Simulation summary

| Compound | Symmetry | Functional | Result |
|---|---|---|---|
| K4UO2(CO3)3 | C2/c | hybrid DFT (HSE06) | calculated min. direct gap 4.26 eV; calculated band gap with SOC 4.06 eV; calculated smallest direct gap including spin–orbit coupling (SOC) 4.06 eV |
| orthorhombic Cu2Yb2O5 | #33 | hybrid DFT (HSE06) | calculated min. direct gap 4.00 eV |